In2GeSiO7 [Cm]
functional: SevenNet-l3i5 (machine-learned potential)
bulk modulus: 132 GPa

Ta2AsP [Pc, #7]
functional: DFT (PBE)
bulk modulus: 190 GPa

cubic barium tin oxide [Pm-3m, #221]
functional: rigid-ion Morse (force field)
bulk modulus: 154 GPa
measured: bulk modulus = 145.87 GPa (ceramic, 298 K, 95% dense, derived from measured E and G)

Al7Cd [P2/m, #10]
functional: DFT (PBE)
bulk modulus: 69 GPa

Ga2AlInO6 [R3]
functional: DFT (PBE)
bulk modulus: 185 GPa

NiCoCs2Cl6 [P-3m1, #164]
functional: DFT (PBE)
bulk modulus: 15 GPa

Hf3Ge2SiN8 [C2/m, #12]
functional: SevenNet-l3i5 (machine-learned potential)
bulk modulus: 202 GPa

Mg3CdTe4 [Pm, #6]
functional: PET-OMAD-S (machine-learned potential)
bulk modulus: 37 GPa

Sn3Ge2SiN8 [Pm, #6]
functional: DFT (PBEsol)
bulk modulus: 137 GPa

MnHf2As2 [Cm, #8]
functional: SevenNet-l3i5 (machine-learned potential)
bulk modulus: 86 GPa

Ga6NbTa [C2/m, #12]
functional: DFT (PBE)
bulk modulus: 128 GPa

CdV2Sc2Mg [Cmmm, #65]
functional: PET-OMat-S (machine-learned potential)
bulk modulus: 56 GPa